{"formula": "diamond cubic Si", "sg": "Fd-3m", "case": "C on Si's site next to interstitial N, net spin 1 μB at charge 0 and 0 μB at charge -1", "xc": "DD-r2SCAN", "remark": "such values missed their lab check", "E(q = 0, R_eq of q = -1) − E(q = 0, R_eq of q = 0) [eV]": 0.17, "Huang–Rhys factor in charge state 0, starting from the geometry of charge state -1": 5.7, "effective phonon energy at charge 0, 0/-1 configuration coordinate [meV]": 30, "E(q = -1, R_eq of q = 0) − E(q = -1, R_eq of q = -1) [eV]": 0.15, "Huang–Rhys factor in charge state -1, starting from the geometry of charge state 0": 4.8, "effective phonon energy at charge -1, 0/-1 configuration coordinate [meV]": 32}